Computed values

| compound | symmetry | system | theory | theoretical bandgap [eV] |
|---|---|---|---|---|
| Ti₄NiBi₂(100) | I4/mcm | 10.5-Å-thick slab | GGA-PBEsol | 0.00 |